DFT results

r²SCAN-D4//ωB97X-D3(BJ) run on the gas-phase dissociative electron attachment e⁻ + AsFCl → AsF + Cl⁻ (remark: not checked against measurements) finished: 0 K thermochemical limit for the reaction = -0.17 eV
B2GP-PLYP-D3(BJ)//ωB97X-D3(BJ) run on the gas-phase dissociative electron attachment e⁻ + WF5(SMe) → WF5 + SMe⁻ (remark: not checked against measurements) finished: 0 K thermochemical limit for the reaction = 0.76 eV
PBE0-D3(BJ)//ωB97X-D3(BJ) run on gas-phase dissociative ionization e⁻ + InMe(OH) → In(OH)⁺ + CH3 + 2 e⁻ (remark: not checked against measurements) finished: 0 K thermochemical limit for the reaction = 9.65 eV
ωB97M-V//ωB97X-D3(BJ) run on loss of Br⁻ from FeBr(CO)4 on gas-phase electron attachment to leave neutral Fe(CO)4 (remark: not checked against measurements; a ground state's spin is unsure) finished: 0 K thermochemical limit for the reaction = -0.54 eV
r²SCAN-D4//ωB97X-D3(BJ) run on gas-phase dissociative ionization e⁻ + HNEtMe → NHEt⁺ (rearranged) + CH3 + 2 e⁻, parent molecule: ethylmethylamine finished: 0 K thermochemical limit for the reaction = 8.51 eV
B2GP-PLYP-D3(BJ)//ωB97X-D3(BJ) run on gas-phase dissociative electron attachment e⁻ + PH(OMe) → P(OMe) + H⁻ (remark: not checked against measurements) finished: 0 K thermochemical limit for the reaction = 2.53 eV
PBE0-D3(BJ)//ωB97X-D3(BJ) run on neutral loss of NH3 on electron ionization of gaseous SiF4(NH3) (products: SiF4⁺ + NH3 + 2 e⁻) (remark: not checked against measurements) finished: 0 K thermochemical limit for the reaction = 15.30 eV
ωB97M-V//ωB97X-D3(BJ) run on gas-phase dissociative ionization e⁻ + SiMeI2 → SiI2⁺ + CH3 + 2 e⁻ (remark: not checked against measurements) finished: 0 K thermochemical limit for the reaction = 10.80 eV
ωB97M-V//ωB97X-D3(BJ) run on gas-phase dissociative ionization e⁻ + NbO(OMe)2 → Nb(OMe)2 + O⁺ + 2 e⁻ (remark: not checked against measurements) finished: 0 K thermochemical limit for the reaction = 20.92 eV
r²SCAN-D4//ωB97X-D3(BJ) run on appearance of O⁺ from gaseous Ru(O)H2 under electron impact (co-products: RuH2 + 2 e⁻) (remark: not checked against measurements) finished: 0 K thermochemical limit for the reaction = 19.19 eV
CCSD(T)//ωB97X-D3(BJ) run on gas-phase dissociative ionization e⁻ + PtMe3(OH) → PtMe2(OH)⁺ + CH3 + 2 e⁻ (remark: not checked against measurements) finished: 0 K thermochemical limit for the reaction = 10.05 eV
ωB97M-V//ωB97X-D3(BJ) run on dissociative electron attachment to gas-phase ScBr yielding Br⁻ and Sc (remark: not checked against measurements; a ground state's spin is unsure) finished: 0 K thermochemical limit for the reaction = 0.46 eV
PBE0-D3(BJ)//ωB97X-D3(BJ) run on appearance of Br⁺ from gaseous NCl2Br under electron impact (co-products: NCl2 + 2 e⁻) (remark: not checked against measurements) finished: 0 K thermochemical limit for the reaction = 12.68 eV
ωB97M-V//ωB97X-D3(BJ) run on gas-phase dissociative electron attachment e⁻ + BCl2(dmae) → BCl(dmae)⁻ (as loosely held pieces) + Cl, dmae: 2-dimethylaminoethoxo (remark: not checked against measurements) finished: 0 K thermochemical limit for the reaction = 4.38 eV
CCSD(T)//ωB97X-D3(BJ) run on NbF2Cl⁺ + Cl + 2e⁻ channel in electron ionization of gaseous NbF2Cl2 (remark: not checked against measurements) finished: 0 K thermochemical limit for the reaction = 12.39 eV
ωB97M-V//ωB97X-D3(BJ) run on appearance of Cl⁺ from gaseous WOCl4(OH2) under electron impact (co-products: WOCl3(OH2) + 2 e⁻) (remark: not checked against measurements) finished: 0 K thermochemical limit for the reaction = 15.43 eV